Simulation summary

| Compound | Case | Functional | Remark | Result |
|---|---|---|---|---|
| gaseous WOF2 | name: difluorooxotungsten | G0W0@ωB97X-D3(BJ)//ωB97X-D3(BJ) | not checked against measurements | E$_B$ of occupied level 7 (numbered from the HOMO, degenerate levels grouped) 17.6 eV; E$_B$ of occupied level 8 (numbered from the HOMO, degenerate levels grouped) 18.1 eV; E$_B$ of occupied level 9 (numbered from the HOMO, degenerate levels grouped) 29.3 eV; E$_B$ of occupied level 10 (numbered from the HOMO, degenerate levels grouped) 37.3 eV |
| gaseous Zr(MeCp)2 | name: bis(methylcyclopentadienyl)zirconium | G0W0@ωB97X-D3(BJ)//ωB97X-D3(BJ) | not checked against measurements | E$_B$ of occupied level 7 (numbered from the HOMO, degenerate levels grouped) 9.0 eV; E$_B$ of occupied level 8 (numbered from the HOMO, degenerate levels grouped) 12.0 eV; E$_B$ of occupied level 9 (numbered from the HOMO, degenerate levels grouped) 12.2 eV; E$_B$ of occupied level 10 (numbered from the HOMO, degenerate levels grouped) 12.5 eV; E$_B$ of occupied level 11 (numbered from the HOMO, degenerate levels grouped) 13.0 eV; E$_B$ of occupied level 12 (numbered from the HOMO, degenerate levels grouped) 13.3 eV |
| gaseous GaMe(hfac) | name: (hexafluoroacetylacetonato)(methyl)gallium | G0W0@ωB97X-D3(BJ)//ωB97X-D3(BJ) | not checked against measurements | E$_B$ of occupied level 7 (numbered from the HOMO, degenerate levels grouped) 13.4 eV; E$_B$ of occupied level 8 (numbered from the HOMO, degenerate levels grouped) 14.0 eV; E$_B$ of occupied level 9 (numbered from the HOMO, degenerate levels grouped) 14.5 eV; E$_B$ of occupied level 10 (numbered from the HOMO, degenerate levels grouped) 14.7 eV; E$_B$ of occupied level 11 (numbered from the HOMO, degenerate levels grouped) 15.0 eV; E$_B$ of occupied level 12 (numbered from the HOMO, degenerate levels grouped) 15.5 eV |
| gaseous P(OEt) | name: ethoxophosphorus | G0W0@ωB97X-D3(BJ)//ωB97X-D3(BJ) | not checked against measurements | E$_B$ of occupied level 7 (numbered from the HOMO, degenerate levels grouped) 14.0 eV; E$_B$ of occupied level 8 (numbered from the HOMO, degenerate levels grouped) 14.6 eV; E$_B$ of occupied level 9 (numbered from the HOMO, degenerate levels grouped) 14.9 eV; E$_B$ of occupied level 10 (numbered from the HOMO, degenerate levels grouped) 15.1 eV; E$_B$ of occupied level 11 (numbered from the HOMO, degenerate levels grouped) 15.6 eV; E$_B$ of occupied level 12 (numbered from the HOMO, degenerate levels grouped) 16.8 eV |
| gaseous Co(CO)2(NO)(PH3) | name: dicarbonyl(nitrosyl)(phosphine)cobalt | G0W0@ωB97X-D3(BJ)//ωB97X-D3(BJ) | not checked against measurements; spin-contaminated | E$_B$ of occupied level 7 (numbered from the HOMO, degenerate levels grouped) 11.9 eV; E$_B$ of occupied level 8 (numbered from the HOMO, degenerate levels grouped) 12.2 eV; E$_B$ of occupied level 9 (numbered from the HOMO, degenerate levels grouped) 14.5 eV; E$_B$ of occupied level 10 (numbered from the HOMO, degenerate levels grouped) 14.6 eV; E$_B$ of occupied level 11 (numbered from the HOMO, degenerate levels grouped) 14.7 eV; E$_B$ of occupied level 12 (numbered from the HOMO, degenerate levels grouped) 14.8 eV |
| gaseous AuMe2(PMe3) | name: dimethyl(trimethylphosphine)gold | G0W0@ωB97X-D3(BJ)//ωB97X-D3(BJ) | not checked against measurements | E$_B$ of occupied level 7 (numbered from the HOMO, degenerate levels grouped) 10.3 eV; E$_B$ of occupied level 8 (numbered from the HOMO, degenerate levels grouped) 10.5 eV; E$_B$ of occupied level 9 (numbered from the HOMO, degenerate levels grouped) 11.7 eV; E$_B$ of occupied level 10 (numbered from the HOMO, degenerate levels grouped) 12.5 eV; E$_B$ of occupied level 11 (numbered from the HOMO, degenerate levels grouped) 12.7 eV; E$_B$ of occupied level 12 (numbered from the HOMO, degenerate levels grouped) 12.8 eV |
| gaseous Si(NMe2)3 | name: tris(dimethylamido)silicon | G0W0@ωB97X-D3(BJ)//ωB97X-D3(BJ) | not checked against measurements | E$_B$ of occupied level 7 (numbered from the HOMO, degenerate levels grouped) 13.0 eV; E$_B$ of occupied level 8 (numbered from the HOMO, degenerate levels grouped) 13.7 eV; E$_B$ of occupied level 9 (numbered from the HOMO, degenerate levels grouped) 13.8 eV; E$_B$ of occupied level 10 (numbered from the HOMO, degenerate levels grouped) 15.0 eV; E$_B$ of occupied level 11 (numbered from the HOMO, degenerate levels grouped) 15.4 eV; E$_B$ of occupied level 12 (numbered from the HOMO, degenerate levels grouped) 16.1 eV |
| gaseous BF2Cl | name: chlorodifluoroborane | G0W0@ωB97X-D3(BJ)//ωB97X-D3(BJ) | - | E$_B$ of occupied level 7 (numbered from the HOMO, degenerate levels grouped) 19.5 eV |
| gaseous BH(OH)2 | name: dihydroxyborane | G0W0@ωB97X-D3(BJ)//ωB97X-D3(BJ) | - | E$_B$ of occupied level 7 (numbered from the HOMO, degenerate levels grouped) 19.7 eV |
| gaseous WOCl2 | name: dichlorooxotungsten | G0W0@ωB97X-D3(BJ)//ωB97X-D3(BJ) | not checked against measurements; a ground state's spin is unsure | E$_B$ of occupied level 7 (numbered from the HOMO, degenerate levels grouped) 12.9 eV; E$_B$ of occupied level 8 (numbered from the HOMO, degenerate levels grouped) 13.3 eV; E$_B$ of occupied level 9 (numbered from the HOMO, degenerate levels grouped) 14.0 eV; E$_B$ of occupied level 10 (numbered from the HOMO, degenerate levels grouped) 14.3 eV; E$_B$ of occupied level 11 (numbered from the HOMO, degenerate levels grouped) 14.6 eV; E$_B$ of occupied level 12 (numbered from the HOMO, degenerate levels grouped) 14.7 eV |
| gaseous InCl2 | name: indium dichloride | G0W0@ωB97X-D3(BJ)//ωB97X-D3(BJ) | not checked against measurements | E$_B$ of occupied level 7 (numbered from the HOMO, degenerate levels grouped) 14.8 eV; E$_B$ of occupied level 8 (numbered from the HOMO, degenerate levels grouped) 24.1 eV; E$_B$ of occupied level 9 (numbered from the HOMO, degenerate levels grouped) 24.4 eV; E$_B$ of occupied level 10 (numbered from the HOMO, degenerate levels grouped) 26.0 eV; E$_B$ of occupied level 11 (numbered from the HOMO, degenerate levels grouped) 26.0 eV; E$_B$ of occupied level 12 (numbered from the HOMO, degenerate levels grouped) 26.1 eV |
| gaseous VCl3I | name: trichloroiodovanadium | G0W0@ωB97X-D3(BJ)//ωB97X-D3(BJ) | not checked against measurements | E$_B$ of occupied level 7 (numbered from the HOMO, degenerate levels grouped) 12.9 eV; E$_B$ of occupied level 8 (numbered from the HOMO, degenerate levels grouped) 13.2 eV; E$_B$ of occupied level 9 (numbered from the HOMO, degenerate levels grouped) 13.2 eV; E$_B$ of occupied level 10 (numbered from the HOMO, degenerate levels grouped) 13.3 eV; E$_B$ of occupied level 11 (numbered from the HOMO, degenerate levels grouped) 13.6 eV; E$_B$ of occupied level 12 (numbered from the HOMO, degenerate levels grouped) 13.6 eV |
| gaseous TaO2F | name: fluorodioxotantalum | G0W0@ωB97X-D3(BJ)//ωB97X-D3(BJ) | not checked against measurements | E$_B$ of occupied level 7 (numbered from the HOMO, degenerate levels grouped) 15.6 eV; E$_B$ of occupied level 8 (numbered from the HOMO, degenerate levels grouped) 16.3 eV; E$_B$ of occupied level 9 (numbered from the HOMO, degenerate levels grouped) 27.7 eV; E$_B$ of occupied level 10 (numbered from the HOMO, degenerate levels grouped) 36.6 eV |
| gaseous V(NtBu)Cl3 | name: (tert-butylimido)trichlorovanadium | G0W0@ωB97X-D3(BJ)//ωB97X-D3(BJ) | not checked against measurements | E$_B$ of occupied level 7 (numbered from the HOMO, degenerate levels grouped) 13.2 eV; E$_B$ of occupied level 8 (numbered from the HOMO, degenerate levels grouped) 13.3 eV; E$_B$ of occupied level 9 (numbered from the HOMO, degenerate levels grouped) 13.5 eV; E$_B$ of occupied level 10 (numbered from the HOMO, degenerate levels grouped) 13.9 eV; E$_B$ of occupied level 11 (numbered from the HOMO, degenerate levels grouped) 14.7 eV; E$_B$ of occupied level 12 (numbered from the HOMO, degenerate levels grouped) 16.0 eV |
| gaseous W(iPr)F5 | name: pentafluoro(isopropyl)tungsten | G0W0@ωB97X-D3(BJ)//ωB97X-D3(BJ) | not checked against measurements | E$_B$ of occupied level 7 (numbered from the HOMO, degenerate levels grouped) 15.1 eV; E$_B$ of occupied level 8 (numbered from the HOMO, degenerate levels grouped) 15.4 eV; E$_B$ of occupied level 9 (numbered from the HOMO, degenerate levels grouped) 16.0 eV; E$_B$ of occupied level 10 (numbered from the HOMO, degenerate levels grouped) 16.0 eV; E$_B$ of occupied level 11 (numbered from the HOMO, degenerate levels grouped) 16.3 eV; E$_B$ of occupied level 12 (numbered from the HOMO, degenerate levels grouped) 16.8 eV |
| gaseous Ta(NtBu)F3 | name: (tert-butylimido)trifluorotantalum | G0W0@ωB97X-D3(BJ)//ωB97X-D3(BJ) | not checked against measurements | E$_B$ of occupied level 7 (numbered from the HOMO, degenerate levels grouped) 15.3 eV; E$_B$ of occupied level 8 (numbered from the HOMO, degenerate levels grouped) 15.5 eV; E$_B$ of occupied level 9 (numbered from the HOMO, degenerate levels grouped) 15.9 eV; E$_B$ of occupied level 10 (numbered from the HOMO, degenerate levels grouped) 16.1 eV; E$_B$ of occupied level 11 (numbered from the HOMO, degenerate levels grouped) 16.4 eV; E$_B$ of occupied level 12 (numbered from the HOMO, degenerate levels grouped) 18.1 eV |